{"compound": "Ca4MnO5", "space_group": "Pmmn", "method": "r2SCAN+U", "net moment [μB/atom]": 0.0}
{"compound": "Y2Sc3Cu5Ge5", "space_group": "R3m", "method": "r2SCAN", "net moment [μB/atom]": 0.0}
{"compound": "TaRhB", "space_group": "Pnma", "method": "r2SCAN", "energy of formation [eV/atom]": -0.6}
{"compound": "Y4Ir3", "space_group": "I-43d", "method": "PBE", "energy of formation [eV/atom]": -0.7}
{"compound": "TlCdSbTe3", "space_group": "Cc", "method": "r2SCAN with spin-orbit coupling", "band gap with spin-orbit coupling in r2SCAN [eV]": 0.66}
{"compound": "MgNi4Cd", "space_group": "F-43m", "method": "PBEsol", "density [g/cm³]": 8.01, "states at Fermi level [per eV per atom]": 0.99}
{"compound": "K2LiIrF6", "space_group": "Fm-3m", "method": "HSE06", "calculated band gap [eV]": 4.6}
{"compound": "Cr2VF6", "space_group": "P21/c", "method": "r2SCAN+U", "volume [Å³/atom]": 13}
{"compound": "Rb3Pt2Au5", "space_group": "Cmmm", "method": "r2SCAN", "density [g/cm³]": 10.30, "cohesive energy [eV/atom]": 3.33, "states at Fermi level [per eV per atom]": 0.31}
{"compound": "Mn3F8", "space_group": "C2/m", "method": "r2SCAN+rVV10", "density [g/cm³]": 3.74, "energy above competing phases [meV/atom]": 98, "cohesive energy [eV/atom]": 4.37}
{"compound": "anti-Ruddlesden-Popper Ca4Sb2O", "space_group": "I4/mmm", "system": "compare: elements", "method": "BEEF-vdW", "formation energy in BEEF-vdW [eV per atom]": -1.657, "spread of the formation energy over BEEF-vdW's ensemble [eV per atom]": 0.192}
{"compound": "Nb2NiOs5", "space_group": "I4/mmm", "method": "r2SCAN", "energy of formation [eV/atom]": -0.1}
{"compound": "MgBe5N4", "space_group": "P21/m", "method": "PBE", "density [g/cm³]": 2.80, "cohesive energy [eV/atom]": 5.10}
{"compound": "Fe2O3", "space_group": "Cmc21", "method": "r2SCAN+U", "density [g/cm³]": 4.97, "energy above competing phases [meV/atom]": 48, "experimental value": "Fe2O3 (hematite, R-3c): density = 5.26 g/cm³ (specific gravity)"}
{"compound": "BaSnS2", "space_group": "P21/c", "method": "PBEsol, quasi-harmonic to first order", "mean linear thermal expansion at 300 K by PBEsol [10⁻⁶/K]": 15.8, "mean linear thermal expansion from 300 to 1000 K by PBEsol [10⁻⁶/K]": 16.4, "mean Grüneisen parameter at 300 K by PBEsol": 0.71, "thermal pressure coefficient at 300 K by PBEsol [MPa/K]": 0.96}
{"compound": "Cu2MgTiO4", "space_group": "Pnnm", "system": "no spin", "method": "r2SCAN", "shear modulus [GPa]": 57, "Young's modulus [GPa]": 152}